Computed values

| Crystal | Symmetry | Functional | Result |
|---|---|---|---|
| MgSc4C2S | P-6m2 | PET-OMat-S (machine-learned potential) | Hill-averaged shear modulus GH 37.60 GPa; isotropic Young's modulus in the Voigt–Reuss–Hill (VRH) scheme 96.17 GPa; C11 172.1 GPa; C12 46.79 GPa; C13 23.51 GPa; C33 131.0 GPa |
| VGeS4 | I41md | MACE-MPA-0 (machine-learned potential) | Hill-averaged shear modulus GH 26.25 GPa; isotropic Young's modulus in the Voigt–Reuss–Hill (VRH) scheme 69.55 GPa; highest zone-center phonon frequency of the computed cell 358.9 cm^-1; Poisson's ratio (Hill) 0.325; polycrystalline longitudinal sound velocity 5.232 km s⁻¹; transverse acoustic velocity vT in polycrystalline form 2.666 km s⁻¹ |
| MoAgGa2 | P4/mmm | PET-OMAD-S (machine-learned potential) | Hill-averaged shear modulus GH 60.66 GPa; isotropic Young's modulus in the Voigt–Reuss–Hill (VRH) scheme 159.9 GPa; C11 205.7 GPa; C12 116.0 GPa; C13 120.5 GPa; C33 192.2 GPa |
| CuAlBi | P63mc | PET-OMAD-S (machine-learned potential) | Hill-averaged shear modulus GH 17.53 GPa; isotropic Young's modulus in the Voigt–Reuss–Hill (VRH) scheme 47.89 GPa; C11 94.36 GPa; C12 47.44 GPa; C13 41.33 GPa; C33 87.63 GPa |
| CsAgO2 | Pmmm | N12 | Hill-averaged shear modulus GH 18.36 GPa; isotropic Young's modulus in the Voigt–Reuss–Hill (VRH) scheme 47.71 GPa; Poisson's ratio (Hill) 0.299; polycrystalline longitudinal sound velocity 3.343 km s⁻¹; transverse acoustic velocity vT in polycrystalline form 1.789 km s⁻¹ |
| InAl3N4 | Pm | PET-OMAD-S (machine-learned potential) | Hill-averaged shear modulus GH 93.22 GPa; isotropic Young's modulus in the Voigt–Reuss–Hill (VRH) scheme 237.9 GPa; Poisson's ratio (Hill) 0.276; calculated Vickers hardness (empirical relation) 14.08 GPa; polycrystalline longitudinal sound velocity 8.186 km s⁻¹; transverse acoustic velocity vT in polycrystalline form 4.553 km s⁻¹ |
| Ti3VC2Sn2 | P3m1 | PET-OMAD-S (machine-learned potential) | Hill-averaged shear modulus GH 84.25 GPa; isotropic Young's modulus in the Voigt–Reuss–Hill (VRH) scheme 210.0 GPa; C11 244.9 GPa; C12 83.85 GPa; C13 86.78 GPa; C33 237.6 GPa |
| AgInSnTeSe3 | P1 | MACE-MPA-0+D3(BJ) (machine-learned potential) | Hill-averaged shear modulus GH 13.69 GPa; isotropic Young's modulus in the Voigt–Reuss–Hill (VRH) scheme 35.98 GPa; highest zone-center phonon frequency of the computed cell 212.1 cm^-1; formation energy referenced to the I-4 phases of AgInSnTe4 and AgInSnSe4 3.944 meV/atom; Poisson's ratio (Hill) 0.314; polycrystalline longitudinal sound velocity 2.957 km s⁻¹ |
| NaInRuH6 | P312 | MACE-MPA-0 (machine-learned potential) | Hill-averaged shear modulus GH 23.69 GPa; isotropic Young's modulus in the Voigt–Reuss–Hill (VRH) scheme 62.35 GPa; C11 141.7 GPa; C12 75.67 GPa; C13 20.83 GPa; C33 61.51 GPa |
| ZnSiO3 | R32 | rigid-ion Morse (force field) | Hill-averaged shear modulus GH 73.44 GPa; isotropic Young's modulus in the Voigt–Reuss–Hill (VRH) scheme 198.2 GPa; C11 344.4 GPa; C12 187.5 GPa; C13 110.2 GPa; C33 472.9 GPa |
| AgCu8 | I4/mmm | MACE-MPA-0 (machine-learned potential) | Hill-averaged shear modulus GH 44.46 GPa; isotropic Young's modulus in the Voigt–Reuss–Hill (VRH) scheme 119.2 GPa; C11 199.6 GPa; C12 65.37 GPa; C13 110.4 GPa; C33 152.0 GPa |
| Ag7Si | Fm-3m | MACE-MPA-0 (machine-learned potential) | Hill-averaged shear modulus GH 22.83 GPa; isotropic Young's modulus in the Voigt–Reuss–Hill (VRH) scheme 62.65 GPa; C11 97.36 GPa; C12 73.85 GPa; C44 35.52 GPa; Poisson's ratio (Hill) 0.372 |
| Fe5CoTe6 | R-3 | PET-OMat-S (machine-learned potential) | Hill-averaged shear modulus GH 29.80 GPa; isotropic Young's modulus in the Voigt–Reuss–Hill (VRH) scheme 69.09 GPa; highest zone-center phonon frequency of the computed cell 194.4 cm^-1; formation energy referenced to the P63/mmc phases of CoTe and FeTe 4.765 meV/atom; Poisson's ratio (Hill) 0.159; polycrystalline longitudinal sound velocity 3.013 km s⁻¹ |
| LuAlB2O6 | R-3 | MACE-MPA-0 (machine-learned potential) | Hill-averaged shear modulus GH 93.00 GPa; isotropic Young's modulus in the Voigt–Reuss–Hill (VRH) scheme 237.5 GPa; C11 384.1 GPa; C12 131.0 GPa; C13 92.95 GPa; C33 244.3 GPa |
| Mg2SeCl2 | P-3m1 | rev-vdW-DF2 | Hill-averaged shear modulus GH 16.99 GPa; isotropic Young's modulus in the Voigt–Reuss–Hill (VRH) scheme 42.84 GPa; C11 87.88 GPa; C12 22.41 GPa; C13 11.25 GPa |
| GaAl2BAs4 | P3m1 | PET-OMAD-S (machine-learned potential) | Hill-averaged shear modulus GH 40.22 GPa; isotropic Young's modulus in the Voigt–Reuss–Hill (VRH) scheme 102.5 GPa; C11 127.0 GPa; C12 53.15 GPa; C13 36.29 GPa; C33 178.0 GPa |